Within RPBE, Si substituting for Ru at the Σ3 (112)[1-10] symmetric tilt grain boundary in CsCl-type RuAl (1.15 solute atoms per nm²) (remark: not checked against measurements) is found to have a segregation energy from the same sort of site in bulk RuAl (negative if bound) (most stable site) of -0.83 eV.